Computed values

DFT-r2SCAN run on ZrAs (space group Fm-3m) finished: shear modulus = 68 GPa, Young's modulus = 173 GPa
r²SCAN+rVV10 run on InGaSeS2 (space group R3m) finished: shear modulus = 22 GPa, Young's modulus = 56 GPa
DFT-r2SCAN run on V3C2 (space group Immm) finished: shear modulus = 145 GPa, Young's modulus = 358 GPa
DFT-r2SCAN run on Ti3NbIn2N2 (space group P3m1) finished: shear modulus = 87 GPa, Young's modulus = 220 GPa
DFT-r2SCAN run on ZrTi3As2 (space group I4mm) finished: shear modulus = 71 GPa, Young's modulus = 182 GPa
r²SCAN+rVV10 run on MgMo3S4 (space group P-1) finished: shear modulus = 52 GPa, Young's modulus = 133 GPa
r²SCAN+rVV10 run on Ca3BN3 (space group P4/mmm) finished: shear modulus = 29 GPa, Young's modulus = 79 GPa
DFT-r2SCAN run on Pd2P2O7 (space group C2/c) finished: shear modulus = 30 GPa, Young's modulus = 78 GPa
r²SCAN+rVV10 run on Sr3Sc4O9 (space group R32) finished: shear modulus = 65 GPa, Young's modulus = 168 GPa
DFT-r2SCAN run on Cu2Mn3TiS8 (space group R-3m) finished: shear modulus = 34 GPa, Young's modulus = 89 GPa
r²SCAN+rVV10 run on rock-salt CaTe (space group Fm-3m) finished: shear modulus = 27 GPa, Young's modulus = 68 GPa
DFT-r2SCAN run on eta-Hf3N2 finished: shear modulus = 151.5 GPa, Young's modulus = 370 GPa
DFT-r2SCAN run on Be4SbO7 (space group F-43m) finished: shear modulus = 95 GPa, Young's modulus = 244 GPa
DFT-r2SCAN run on Ti3Mn (space group Immm) finished: shear modulus = 74 GPa, Young's modulus = 190 GPa
DFT-r2SCAN run on Mg5Ta3N8 (space group R-3m) finished: shear modulus = 157 GPa, Young's modulus = 378 GPa
r²SCAN+rVV10 run on Hg3Se2Cl2 (space group I213) finished: shear modulus = 6 GPa, Young's modulus = 17 GPa
DFT-r2SCAN run on Zr2S3 (space group P21/m), no spin finished: shear modulus = 50.4 GPa, Young's modulus = 125 GPa
r²SCAN+rVV10 run on Na2Ti3Cl8 (space group R3m) finished: shear modulus = 16 GPa, Young's modulus = 40 GPa
DFT-r2SCAN run on CsNaS (space group P4/nmm) finished: shear modulus = 12 GPa, Young's modulus = 30 GPa
DFT-r2SCAN run on BiScO4 (space group Cmmm) finished: shear modulus = 79 GPa, Young's modulus = 205 GPa
DFT-r2SCAN run on BaNb4O6 (space group P4/mmm) finished: shear modulus = 121 GPa, Young's modulus = 303 GPa
r²SCAN+rVV10 run on SrPdGe3 (space group I4mm) finished: shear modulus = 33 GPa, Young's modulus = 87 GPa
DFT-r2SCAN run on KSbB2O6 (space group Cc) finished: shear modulus = 34 GPa, Young's modulus = 87 GPa
DFT-r2SCAN run on Mg2SnGeN4 (space group I-42m) finished: shear modulus = 78 GPa, Young's modulus = 199 GPa